DFT results

crystal, case, theory, remark, "Mo 3d5/2 core-level binding energy (CLBE, Fermi-level reference, aligned to one measured peak) [eV]", binding energy offset of the molybdenum 3d5/2 photoemission peak from the substrate's own peak [eV]
bare Mo(110), "surface Mo atom (bonded to 10 Mo, and to 2 C of the adsorbate; 0.1 Å above the adsorbate-free surface's top heavy atom; one of 3 alike) beside intact adsorbed NiCp2, coverage 0.89 per nm²", PBEsol ΔSCF on r²SCAN+rVV10 geometries, "its lab check passed, but had no case like this; partly dissociated, with a bond stretched by over 18%; at best metastable, as a reacted form is lower", 227.77, -0.13